{"formula": "adsorbate-free cubic-phase TaN(100) with structural distortion", "case": "surface Ta atom (bonded to 5 N, and to Cl of the adsorbate; 0.5 Å below the adsorbate-free surface's top heavy atom; one of 3 alike) beside reacted PCl3 (split into P (on N and Ta) and 3 × Cl (on Ta)), areal coverage of 0.65 per square nanometer", "xc": "RPBE ΔSCF on r2SCAN+rVV10 geometries", "remark": "its lab check passed, but had no case like this; the thin slab distorts; the surface is metastable, as it has a lower form; the slab is probably too thin, so it may be 0.4 eV off; other products may be lower", "Ta 4f7/2 binding energy shift relative to the substrate peak [eV]": 0.05}